Computed values

amorphous Al2O3 with no terminating surface groups, reaction Ru(PhEt)(Et-chd) → Ru(PhEt)* + Et-chd (Ru(PhEt)(Et-chd) = (1-ethyl-1,4-cyclohexadiene)(ethylbenzene)ruthenium), A = 1.11 nm², P = 10 Pa by transition-state theory on r2SCAN+rVV10 (remark: one patch of a glass that a learned potential made) => Arrhenius desorption energy E_des of the gaseous product, T = 250 °C 0.83 eV, lg(A/s⁻¹), desorption of the gaseous product, T = 250 °C 16.8, log10(k_des/s⁻¹) of the gaseous product at 250 °C 8.8
Si0.5Ge0.5(100)-(2×1), with one H on each dimer atom, RuO4 adsorbed, 1.22 nm² cell by r2SCAN+rVV10 (remark: a lower, reacted state exists; one random arrangement of the alloy) => adsorption-induced change in cell dipole moment, positive with the positive end outward -0.37 e Å, zero-point vibrational energy correction to E_ads 0.00 eV, harmonic entropy change of adsorption, ΔS_ads(250 °C, 1 bar) -135 J/(mol K)
clean Co(0001) surface, reaction C4H7O* → C3H7* + CO* at a full inhibitor layer of butanal (bound by butanal → C4H7O* + ½ H2; 6.1 per nm²), lateral cell area: 1.47 nm² by transition-state theory on optB88-vdW//r2SCAN+rVV10 (remark: r2SCAN+rVV10 missed its lab check on layers' densities and losses; with estimated vibrations) => Arrhenius parameter Ea for the forward rate constant at 250 °C 1.14 eV, log10 k_fwd (k_fwd in s⁻¹) at 250 °C 2.6, log10 of the site-normalized forward reaction rate in s⁻¹ at 250 °C, treating the reaction as irreversible 2.6
pristine TiN(100), reaction MoO2Cl2 → MoO2Cl2* (between the inhibitors) at a full inhibitor layer of butanoic acid (bound by nPrCOOH → C4H7O2* + ½ H2; 5.6 per nm²), less one molecule per cell,, lateral cell area: 1.78 nm² by r2SCAN+rVV10 (remark: not checked against measurements; the top may be a constrained point on the way into the layer) => apparent activation energy relative to the separated reactants -0.71 eV
bare W(110), (cyclopentadienyl)tris(dimethylamido)zirconium adsorbed on a full inhibitor layer of butanethiol (bound by BuSH → C4H9S* + ½ H2; 6.1 per nm²), less one molecule per cell,, 1.48 nm² cell by r2SCAN+rVV10 (remark: not checked against measurements; the reference layer relaxed to a lower form) => molecular adsorption energy, E(surface + molecule) − E(surface) − E(molecule) -0.64 eV
bare Ta(110), inhibitor layer of butanethiol (bound by BuSH → C4H9S* + ½ H2), 1.23 nm² cell by rev-vdW-DF2//r2SCAN+rVV10 (remark: r2SCAN+rVV10 missed its lab check on layers' densities and losses) => reaction energy per additional molecule on increasing the coverage from 0 to 0.8 nm⁻² -3.24 eV
clean Ru(0001) surface, reaction AlH3(NMe3) → AlH2(NMe3)* + H* (AlH3(NMe3) = trihydrido(trimethylamine)aluminium) at a full inhibitor layer of (dimethylamino)trimethylsilane (bound by SiMe3(NMe2) → SiC5H14N* + ½ H2; 1.9 per nm²), less one molecule per cell,, A = 1.57 nm², P = 10 Pa by transition-state theory on optB88-vdW//r2SCAN+rVV10 (remark: not checked against measurements; an unconfirmed saddle; with estimated vibrations) => log10[k(250 °C)/s⁻¹] for the adsorbed precursor state reacting 12.8, log10 of the reaction probability per surface collision at 250 °C 0.0
amorphous HfO2 with 6.7 OH per nm², reaction O-H* + HfCl4 → O-HfCl3* + HCl at a full inhibitor layer of dichlorodimethylsilane (bound by SiMe2Cl2 + H* → SiC2H6Cl* + HCl; 3.3 per nm²), less one molecule per cell,, 1.19 nm² cell, gas at 10 Pa by transition-state theory on HSE06-D3(BJ)//r2SCAN+rVV10 (remark: not checked against measurements; one patch of a glass that a learned potential made; with estimated vibrations) => activation energy of the reaction from the adsorbed state, from the local Arrhenius slope at 250 °C 1.17 eV, log10[k(250 °C)/s⁻¹] for the adsorbed precursor state reacting 1.9, log10 kr (reverse reaction, kr in s⁻¹) at 250 °C 8.5, log10 of the reaction probability per surface collision at 250 °C -3.5
clean Mo(110) surface, reaction [C5H14NSi]* + Ta(NtBu)(NMe2)3 → NMe2* + [C5H14NSi]Ta(NtBu)(NMe2)2* (Ta(NtBu)(NMe2)3 = (tert-butylimido)tris(dimethylamido)tantalum) at a full inhibitor layer of (dimethylamino)trimethylsilane (bound by SiMe3(NMe2) → SiC5H14N* + ½ H2; 2.0 per nm²), lateral cell area: 1.54 nm² by optB88-vdW//r2SCAN+rVV10 (remark: not checked against measurements) => ΔEr for forming the adsorbed products from the non-interacting reactants -0.03 eV
bare Cu(111), reaction [C8H17O3P]H* + HfCp(NMe2)3 → [C8H17O3P]Hf(C5H5)(NMe2)2* + HNMe2 (HfCp(NMe2)3 = (cyclopentadienyl)tris(dimethylamido)hafnium) at a full inhibitor layer of octylphosphonic acid (bound by OctPO3H2 → PC8H18O3* + ½ H2; 5.4 per nm²), 1.48 nm² cell by r2SCAN+rVV10 (remark: not checked against measurements; from a constrained structure, not a true saddle) => apparent activation energy relative to the separated reactants 10.23 eV, reaction barrier from the adsorbed state 10.79 eV
disordered RuO2 on Ru(0001) with an OH density of 3.8 nm⁻² (ruthenium native-oxide model), reaction [C4H10O3P]H* + Ru(EtCp)2 → [C4H10O3P]Ru(EtCp)* + EtCpH (Ru(EtCp)2 = bis(ethylcyclopentadienyl)ruthenium) at a full inhibitor layer of butylphosphonic acid (bound by BuPO3H2 + OH* → PC4H10O3* + H2O; 3.8 per nm²), lateral cell area: 1.57 nm² by r2SCAN+rVV10 (remark: not checked against measurements; a spectator ligand has slipped on or left its metal; one patch of a glass that a learned potential made) => ΔEr for forming the adsorbed products from the non-interacting reactants 1.59 eV
amorphous Si3N4 with 4.3 NH2 and 4.3 NH per nm², carrying the product of CoCp(CO)2 → Co(C5H5)(CO)* + CO, reaction Co(C5H5)(CO)* + H2 → Co(C5H5)(CO)(H2) (which leaves the surface, with the co-reactant's H-H bond parted), 1.16 nm² cell, gas at 10 Pa by transition-state theory on r2SCAN+rVV10 (remark: not checked against measurements; a structure isn't fully relaxed; its edge-sharing tetrahedra may be unusually reactive; one patch of a glass that a learned potential made; the precursor's own reaction is doubtful; the slab has a lower form) => Arrhenius desorption energy E_des of the gaseous product, T = 250 °C 0.44 eV, lg(A/s⁻¹), desorption of the gaseous product, T = 250 °C 16.9, log10(k_des/s⁻¹) of the gaseous product at 250 °C 12.6
methylated a-SiO2 (SiOCH model) with 2.8 Si-CH3 and 1.4 OH per nm², reaction O-[C3H9Si]* + AlH3(NMe3) → O-AlH2(NMe3)* + [C3H9Si]H (AlH3(NMe3) = trihydrido(trimethylamine)aluminium) at a full inhibitor layer of (dimethylamino)trimethylsilane (bound by SiMe3(NMe2) + H* → SiC3H9* + C2H7N; 0.7 per nm²), A = 1.45 nm², P = 10 Pa by transition-state theory on ωB97M-V//r2SCAN+rVV10 (remark: not checked against measurements; an unconfirmed saddle; one patch of a glass that a learned potential made; the slab may have a lower form; with estimated vibrations) => log10[k(250 °C)/s⁻¹] for the adsorbed precursor state reacting 2.1
bare TaN(100), cubic phase, distorted, reaction Ru(EtCp)(dmpd) → C14H19Ru* + H* (by C-H scission, on the surface's metal atoms; Ru(EtCp)(dmpd) = (2,4-dimethylpentadienyl)(ethylcyclopentadienyl)ruthenium), lateral cell area: 1.54 nm² by RPBE//r2SCAN+rVV10 (remark: not checked against measurements; its electronic state is in doubt; other bonds change too; the ideal slab's distortion is peculiar to this cell) => ΔEr for forming the adsorbed products from the non-interacting reactants 0.49 eV
hydroxylated rutile SnO2(110) with terminal and bridging OH at 4.7 and 4.7 per nm² respectively, reaction O-H* + MoO2Cl2 → O-MoOCl2(OH)*, lateral cell area: 1.29 nm² by r2SCAN+rVV10 (remark: other bonds change too; sensitive to the slab's thickness) => Bader partial charge on the reacting H atom in the transition-state structure 0.67 e, Bader partial charge on the reacting Mo atom in the transition-state structure 2.61 e
wurtzite CoO(0001) with 5.7 bridging OH per nm² (a model of cobalt's native oxide), reaction [C6H6N]* + Ru(tmm)(CO)3 → [C6H6N]Ru(tmm)(CO)2* + CO (Ru(tmm)(CO)3 = tricarbonyl(trimethylenemethane)ruthenium) at a full inhibitor layer of aniline (bound by aniline + OH* → C6H6N* + H2O; 3.6 per nm²), less one molecule per cell,, 1.40 nm² cell by rev-vdW-DF2//r2SCAN+rVV10 (remark: not checked against measurements; a higher saddle may lie on the way; from a constrained structure, not a true saddle; the constraint may raise the top; this method nearly closes the oxide's gap) => apparent activation energy relative to the separated reactants 3.19 eV, reaction barrier from the adsorbed state 3.77 eV